amorphous phase of In-Ga-Zn-O with 4:2:3 cation stoichiometry, Zn atom (bonded to 4 O at 1.88 to 2.03 Å), undefected host, quenched structure no. 2; r²SCAN with semicore states (remark: such values missed their lab check; a learned potential made the glass); ⁶⁷Zn C_Q: 21.5 MHz
wurtzite GaN, interstitial iron atom, lowest-energy configuration for each charge state; r²SCAN (remark: not checked against measurements); P_min (q = +1, EF at VBM), lowest principal value of the elastic dipole tensor Pij (P > 0 for expansion): 11.3 eV; middle principal elastic dipole moment at charge +1, Fermi level at VBM (sign convention: positive expands the crystal): 16.5 eV; P_max(q = +1, EF = E_VBM), largest eigenvalue of the elastic dipole tensor (positive = expansion): 16.5 eV
amorphous Si3N4 with 4.3 NH2 and 4.3 NH per nm², reaction N-H* + HfCp2Me2 → N-Hf(C5H5)2Me* + CH4 (HfCp2Me2 = bis(cyclopentadienyl)dimethylhafnium) at a full inhibitor layer of acetic acid (bound by AcOH + NH2* → C2H3O2* + NH3; 4.3 per nm²), less one molecule per cell,, 1.16 nm² cell, gas at 10 Pa; transition-state theory on rev-vdW-DF2//r²SCAN+rVV10 (remark: not checked against measurements; its edge-sharing tetrahedra may be unusually reactive; one patch of a glass that a learned potential made; the slab has a lower form; with estimated vibrations); Arrhenius activation energy of the reaction from the adsorbed state at 250 °C: 1.62 eV; log10 of the rate constant from the adsorbed state in s⁻¹ at 250 °C: -5.0; common logarithm of the rate coefficient for the reverse process (per second) at 250 °C: -9.2; log10 of the reactive sticking coefficient at 250 °C: -16.1
oxidation of the Si-Si bond in the silicon cluster model SiH₂(OH)-SiH₂F by H₂O₂ in aqueous solution, 3 extra explicit H2O, [etchant] = 1 M, multistep oxidation pathway; B3LYP-D4/C-PCM (remark: this method missed its lab check); Gibbs free energy increase at 25 °C between the two points that define the ωB97M-V barrier: 57.0 kJ/mol
α-quartz SiO2 (P3221), N on O's site next to S on O's site, charge +1, C1 symmetry, local vibrational mode: the only one, in a phonon gap; r²SCAN; fractional contribution of the defect's nitrogen atom to the kinetic energy of the mode: 0.76; fractional contribution to the mode kinetic energy from a Si neighbour 1.77 Å away from the N of the defect: 0.08; fractional contribution to the mode kinetic energy from a Si neighbour 1.76 Å away from the N of the defect: 0.08; angle between the c axis and the displacement of the defect N atom: 56 degrees
substitutional defect Cr_Te in an unsupported 2H-MoTe₂ sheet one monolayer thick; dielectric-dependent range-separated hybrid r²SCAN (remark: such values missed their lab check); (+/0) charge transition level above the VBM: 0.41 eV; (+/0) charge transition level below the CBM: 1.49 eV; ε(+1/0) − E_vac: -4.99 eV; (0/−) charge transition level above the VBM: 1.05 eV; (0/−) charge transition level below the CBM: 0.85 eV; ε(0/-1) − E_vac: -4.35 eV
initially bare diamond(100), with symmetric dimers (2×1), after adsorbing 19.8 H per nm², removal of one surface atom as CH2(g), 1.01 nm² cell; r²SCAN+rVV10 (remark: not checked against measurements; a rebuilt layer, which a real surface needn't reach; an upper bound; r2SCAN+rVV10's magnetism here may be an artefact); lowest-energy removal cost among the sites examined, any ligands taken off the surface: 5.94 eV
gas-phase dissociative ionization e⁻ + InH(OMe) → InH + OCH3⁺ (rearranged) + 2 e⁻; PBE0-D3(BJ)//ωB97X-D3(BJ) (remark: not checked against measurements); 0 K thermochemical limit for the reaction: 9.10 eV
a free-standing (100) film of 6 cation layers cut from polar orthorhombic (Pca21) HfO2, polar axis c, with 1 × (3 O replaced by 2 N) on each face per 25 Å² cell; r²SCAN+rVV10 (remark: not checked against measurements); d_1,2 (cation layers numbered from the surface, mean of both surfaces): 2.428 Å; d_2,3 (cation layers numbered from the surface, mean of both surfaces): 2.591 Å; d_3,4 (cation layers numbered from the surface, mean of both surfaces): 2.610 Å
Hf-doped rocksalt GaN with Hf on 18.8% of cation sites and charge-compensating cation vacancies on 6.25%, zero pressure, one Ga₃₆Hf₉N₄₈ SQS; GGA-PBEsol (remark: the same calculation in HSE06 missed its lab check); calculated band-gap energy (counting any defect levels): 1.75 eV
4H-SiC (P63mc), Ta on Si's site, on the quasi-cubic site of Si, net spin 1 μB at charge 0 and 2 μB at charge -1; DD-r²SCAN; mass-weighted atomic displacement between the relaxed 0 and -1 charge states: 2.03 amu^½ Å; maximum atomic displacement between charge states 0 and -1: 0.14 Å
freestanding (100)-oriented rutile TiO₂ (P42/mnm) film 6 cation layers thick, (2×2) cell, 3 HF(ads)/54 Å² on each side; PBEsol on r²SCAN+rVV10 geometries (remark: not checked against measurements; these methods wrongly put other TiO2 phases below rutile); formation energy from bulk rutile (P42/mnm) and free HF molecules at 0 K: -90.4 meV per cation
reaction Ti(N(CH3)2)2* + H* → Ti(N(CH3)2)* + HN(CH3)2* on Si-terminated C49-TiSi2(021) (axes a < c < b); rev-vdW-DF2 (remark: the saddle is only one stage's, and another may be higher; DFT didn't follow the whole path); TS Ti···N distance (bond cleavage): 2.04 Å; N-H bond length in the transition state (forming bond): 1.69 Å; imaginary frequency of the transition state (magnitude, rigid slab): 670 cm^-1; transition-state net Bader charge of the adsorbate: 0.43 e; zero-point vibrational energy correction to the forward reaction barrier: -0.12 eV
bare a-InGaZnO₄, Si atom (bonded to N and 3 C; one of 2 alike) of intact adsorbed SiMe3(NHSiMe3), adsorbed at a surface density of 0.86 × 10¹⁴ per cm²; r²SCAN on r²SCAN+rVV10 geometries (remark: one small patch, and a learned potential made the glass; a bond of the surface opens); Si Bader charge (ground state): 2.83 e; Bader charge on core-ionised Si, counting the hole's positive charge: 1.99 e; increase in the adsorbate's Bader electron population with the core hole (an overestimate of the charge transfer): 0.14; difference between the highest and lowest initial-state Si 2p3/2 shifts of like atoms: 0.17 eV
SiFCH3 adsorbed on Si-terminated NbSi2(10-12); rev-vdW-DF2 (remark: this method missed its lab check); E_f (vs. CH₄(g), SiH₄(g), HF(g), H₂(g)): -1.49 eV
layered hexagonal (held flat) Al0.67Sc0.33N with Si on 12.5% of the cation sites and compensating vacancies on 4.17% of the cation sites, stress-free, one quasi-random Al24Sc16Si6N48 cell; r²SCAN+rVV10; effective number of nearest neighbors of N: 4.1; d_mean(N), bond length: 1.971 Å
CH₄ adsorbed on I-precovered Ir(111) with 5.8 I atoms per nm², 1.03 nm² of surface per periodic cell; rev-vdW-DF2; adsorbate net charge from Bader charge analysis: -0.03 e; adsorption-induced work function change: 0.00 eV; highest adsorbate normal-mode frequency (harmonic approximation): 3045 cm^-1
anatase TiO₂ co-doped with 1 Ca and 2 Ta on Ti sites per 16 formula units, lowest-energy config. found, stress σ = 0, s.g. P1; r²SCAN+rVV10 (remark: not checked against measurements); greatest distance of any O atom from its ideal site: 0.32 Å
surface-bound SiBr₃N(CH₃)₂ on (101̄1)-oriented hexagonal MoSi₂ with silicon termination; rev-vdW-DF2; length of the C–N bond in the adsorbed state: 1.47 Å; length of the N–Si bond in the adsorbed state: 1.72 Å; longest intra-adsorbate Si-Br bond length: 2.23 Å
AlF₃ in amorphous form, top Al atom (originally bonded to 5 F) carrying 1 Me2amd (the surface has 1 F fewer; Me2amd = N,N'-dimethylacetamidinate), simulation cell with a 1.39 nm² cross-section parallel to the surface; r²SCAN+rVV10 (remark: one site of one small amorphous model); Al Bader charge: 2.61 e; Q_Bader(ligands, total): -0.78 e; Δz(Al), outward positive: 0.16 Å; shortest Al–surface bond length: 1.82 Å; number of surface atoms still bonded to the Al atom: 4
gaseous RuFCl2, name: dichlorofluororuthenium; ωB97M-V//ωB97X-D3(BJ); Ru 4d AO contribution to the ionized MO (vertical ionization): 76 %; Cl 3p AO contribution to the ionized MO (vertical ionization): 14 %; Ru 5s AO contribution to the ionized MO (vertical ionization): 8 %; root-mean-square radius of the orbital emptied on vertical ionisation: 1.3 Å
added carbon atom in amorphous Ru₅₀Ta₅₀, in one cell, at the highest saddle of the easiest endless path, with nearby atoms Ru 1.92, Ru 2.05, Ta 2.07, Ta 2.16 Å away, without zero-point energy; RPBE on rescaled r²SCAN geometries (remark: not checked against measurements; for H in metallic glasses such barriers are mostly above the measured ones; a learned potential made the glass); activation energy of permeation (per atom, from diamond): 1.10 eV; activation energy of the diffusion coefficient: 2.00 eV
CC(O)O* dissociation into CO₂* and C* on Rh(211); rev-vdW-DF2; breaking C–C bond length in the transition state: 2.08 Å; imaginary frequency of the transition state (magnitude, rigid slab): 460 cm^-1; transition-state net Bader charge of the adsorbate: -0.75 e; zero-point vibrational energy correction to the forward reaction barrier: -0.07 eV
gas-phase dissociative ionization e⁻ + BH(NEtMe) → BH⁺ + NEtMe + 2 e⁻; CCSD(T)//ωB97X-D3(BJ) (remark: not checked against measurements); 0 K thermochemical limit for the reaction: 14.30 eV
SiO₂ on (001) silicon, added Cl atom (bonded to 1 Si at 2.03 Å; 2.7 Å into the amorphous SiO2 from the interface) at a Si dangling bond (backed by three O) with added Cl (charge 0; 2.9 Å into the amorphous SiO2 from the interface) in a stack; r²SCAN ΔSCF on HSE06 geometries (remark: atoms' shifts narrowly missed their lab check; one small model of the interface); E_VBM(Si) − ECL(Cl 2p3/2), calibrated to one experimental line: 200.05 eV
disordered RuO2 layer on Ru(0001), with 3.8 OH per nm² (a model of ruthenium's native oxide) versus amorphous SiO2 with 4.1 OH per nm², initial uptake of HfCl4 after the inhibitor bis(dimethylamino)dimethylsilane (100 Pa; a layer with a one-molecule gap in each cell wherever it stays), precursor partial pressure 10 Pa; transition-state theory on r²SCAN+rVV10 (no better than guessing on published processes) (remark: this method missed its lab check on sticking probabilities; first steps on ideal surfaces, not a film's selectivity; one patch of a glass that a learned potential made; the slab has a lower form; this approach missed its lab check on selectivity; uptake on SiO2 may be too high; uptake on oxidised Ru is rough); log10 of the uptake rate on oxidised Ru over that on SiO₂ at 150 °C: 0.1; log10 of the uptake rate on oxidised Ru over that on SiO₂ at 250 °C: 0.5; log10 of the uptake rate on oxidised Ru over that on SiO₂ at 350 °C: 1.1
loss of Br⁺ from gas-phase GeCl₂Br⁺ leaving neutral GeCl₂; ωB97M-V//ωB97X-D3(BJ) (remark: not checked against measurements); dissociation energy at 0 K: 4.61 eV
isolated Na atom on suspended single-layer h-BN with a V_B defect whose 3 nearest-neighbour atoms are replaced by O, adsorption minimum, periodically repeated 71-atom sheet; HSE06+rVV10 on r²SCAN+rVV10 geometries; E_HOMO vs. vacuum level on the side with the atom: -2.67 eV; LUMO level, with the atom-side vacuum level as zero: -1.82 eV
amorphous In-Ga-Zn oxide (In:Ga:Zn = 2:1:1), O atom (bonded to 2 In and 1 Ga; 1.77 Å from the defect) at interstitial H (charge -1; as a hydroxyl; nearest metals In at 2.5 Å, Zn at 2.5 Å, In at 2.6 Å, In at 2.6 Å and Zn at 2.7 Å); HSE06 on r²SCAN geometries (remark: such values missed their lab check; a learned potential made the glass; metals trap two of the electrons, and in HSE06 such forms are almost never as stable as charge +1); ¹⁷O C_Q: 4.45 MHz
gaseous IrCp(CO)(PF3)⁺, doublet, cation of: carbonyl(cyclopentadienyl)(trifluorophosphine)iridium; ωB97X-D3(BJ); vibrational zero-point energy: 2.878 eV
amorphous form of Ga₂O₃, O atom (bonded to 3 Ga; 2.89 Å from the defect) at an O vacancy holding two H (charge +2; as one H on metal and a hydroxyl; the missing O was bonded to 3 Ga; nearest metals Ga at 1.8 Å, Ga at 1.9 Å, Ga at 2.2 Å, Ga at 2.8 Å and Ga at 2.9 Å); r²SCAN (remark: not checked against measurements; a learned potential made the glass; without the cell's charged background, about 0.2 eV higher per unit of positive charge; with the core hole its sign may differ); ΔEB(O 1s, initial state) with respect to the pristine-film O average: 0.21 eV; ΔEB(O 1s, initial state) with respect to the same site in the defect-free cell: 0.07 eV
aqueous-phase ligand substitution ([Cu(C₃H₄N₂)(H₂O)₃]⁺ + C₃H₄N₂ → [Cu(C₃H₄N₂)₂]⁺ + 3 H₂O), ligand, in any protonation state: pyrazole; r²SCAN-D4/SMD//B3LYP-D4 with 12 explicit outer waters (remark: the same calculation in ωB97M-V/SMD missed its lab check; the method's mean absolute error on like measurements is 1.9 log units); binding constant expressed as log10 K at 25 °C: 1.7